Calculated properties

formula & space group & case & functional & remark & result \\
\hline
gas-phase abstraction Rh(acac)(cod) + CH3 → Rh(CH3C(O)CHC(CH2)O)(cod) + CH4 & - & acac: acetylacetonate, cod: 1,5-cyclooctadiene & PW6B95-D3(BJ)//ωB97X-D3(BJ) & the same calculation in ωB97M-V missed its lab check on activation energies & Δ‡H at 298 K (doublet PES, referenced to separated reactants) 29.2 kJ/mol \\
nickel monoaluminide & Pm3̄m & randomly distributed Ti_Al substitutional defects, concentration 24% on the aluminum sublattice, 11.8 per 100 sites overall & DFT (PBEsol) & - & shortest Ti–Ti distance 2.87 angstrom; smallest separation between any titanium atom and its nearest aluminum neighbour 2.83 angstrom; smallest separation between any titanium atom and its nearest nickel neighbour 2.45 angstrom; shortest Al–Al distance 2.82 angstrom; smallest separation between any aluminum atom and its nearest nickel neighbour 2.45 angstrom; shortest Ni–Ni distance 2.77 angstrom \\